With MACE-MPA-0 (machine-learned potential), we obtain for Zr2TiSnO8 (space group C222) an aggregate shear-wave velocity V<sub>S</sub> of 2.844 km/s and a Debye temperature (elastic) of 396.7 K.